Calculated properties

## InTe3Tl3 (P-1, #2)
r2SCAN+rVV10 results
ΔHf: -0.38 eV per atom